Simulation summary

- Li₉NS₃ (#221): r²SCAN static εr 11.3
- monoclinic NiP₂: r2SCAN + spin-orbit coupling (remark: The undoped crystal's own electrons and holes change the coefficient by 10 μV/K or more up to 10¹⁹ per cm³ at 600 K and up to 10²⁰ at 900 K, and the second set's often at heavier doping and lower temperature too. Those values, of which some even have their sign reversed, hang on the gap, and on giving electrons and holes the same relaxation time. r2SCAN usually makes a gap too narrow) thermopower S (undoped, best-conducting direction, 300 K) -322 μV/K, thermopower S (undoped, best-conducting direction, 600 K) -219 μV/K, thermopower S (undoped, best-conducting direction, 900 K) -165 μV/K, intrinsic thermopower along the second most conductive direction at 300 K -456 μV/K, intrinsic thermopower along the second most conductive direction at 600 K -237 μV/K, intrinsic thermopower along the second most conductive direction at 900 K -203 μV/K
- Mg₂Zr₃Pd₃ intermetallic (#193): r²SCAN maximum phonon energy 50 meV
- MgMnVF₆ (magnesium manganese vanadium fluoride) (#102), 300 K: r2SCAN+U phonon thermal conductivity in the a direction inside one 100 nm grain 5.7 W/mK, phonon thermal conductivity in the b direction inside one 100 nm grain 5.7 W/mK, lattice thermal conductivity κL of an individual 100 nm crystallite along the c axis 6.5 W/mK
- rocksalt ScS: r²SCAN (remark: without LO-TO splitting) highest phonon wavenumber at q = 0 (without LO–TO splitting) 315 cm-1
- MgZnIn2F6 (Fm-3m): r²SCAN electron Fröhlich coupling constant 3.70, polaron binding energy E_pol (electron) 140 meV, conduction-band polaron mass 1.2 m_0, Fröhlich α (holes) 6.80, ⟨ħω_LO⟩ 36 meV
- scheelite-type EuVO₄: r²SCAN square root of the c-axis mean-square displacement (MSD) of Eu at 298 K 0.066 Å, rms vibrational amplitude of europium in a direction perpendicular to c at 298 K 0.071 Å, square root of the c-axis mean-square displacement (MSD) of V at 298 K 0.073 Å, rms vibrational amplitude of vanadium in a direction perpendicular to c at 298 K 0.061 Å, square root of the c-axis mean-square displacement (MSD) of O at 298 K 0.088 Å, rms vibrational amplitude of oxygen in a direction perpendicular to c at 298 K 0.087 Å
- MgTe2O5 (Pbcn), at 600 K: r²SCAN third-order anharmonic force in classically sampled thermal configurations as a percent of the harmonic force 22, percentage contribution of four-phonon processes to the scattering of heat-carrying phonons 14, percentage of κ_lat carried by phonon coherences 37
- CaAgBi intermetallic (#194), hole-type charge carriers: HSE06 + spin-orbit coupling S (900 K, doping 1e+18 cm⁻³) -67 μV/K, S (900 K, doping 1e+19 cm⁻³) -66 μV/K, S (900 K, doping 1e+20 cm⁻³) -46 μV/K, S (900 K, doping 1e+21 cm⁻³) 41 μV/K
- SrCa2P2 (P-3m1): r2SCAN+rVV10 ΔEf -1.35 eV atom⁻¹
- IrPSe (Pca21), at 300 K: r²SCAN wavenumber below which modes carry 50% of the heat in a polycrystal with 100 nm grains 101 cm-1, wavenumber below which modes carry 90% of the heat in a polycrystal with 100 nm grains 159 cm-1
- CuBC₄N₄ (#215): r²SCAN highest polar LO phonon frequency 2291 cm-1